Simulation summary

Calculations on Ag2CoSn in P4/nmm with DFT-LDA yield an average DOS within approximately ±0.2 eV of the Fermi level of 0.471 states/eV per atom.
Calculations on SiC in Pmma, No. 51 with DFT-LDA yield an average DOS within approximately ±0.2 eV of the Fermi level of 0.215 states/eV per atom.
With HSE06@PBE, we obtain for Dion–Jacobson layered perovskite CsLaNb2O7 a calculated minimum vertical band gap of 3.805 eV.
With DFT (PBE), we obtain for a two-dimensional crystal of IrO2 an average DOS within approximately ±0.2 eV of the Fermi level of 0.883 states/eV per atom and an average in-plane Young's modulus Y2D of 130.7 N/m.